Computed values

Task: estimate the r2SCAN result for Ni4InSe8 (space group F-43m, cubic).
Answer: average net Bader charge per Ni atom 0.58 e, average net Bader charge per In atom 1.06 e and average net Bader charge per Se atom -0.42 e